{"compound": "7 atomic planes of N-terminated cubic (rock-salt) TaN(111) sandwiched between two fcc Cu(111) electrodes", "system": "written from the bottom layer up, lattice-matched with 13:9:13 surface cells, strains up to 1.5%, close-packed rows misoriented by 14° at the lower interface and 14° at the upper, upper lead in the same crystal orientation as the lower", "method": "DFT (r2SCAN)", "remark": "an idealized interface; a layer is distorted or partly rebuilt", "interlayer spacing (between the TaN and the upper Cu) [Å]": 2.87, "shortest N-Cu distance (between the TaN and the upper Cu) [Å]": 3.00}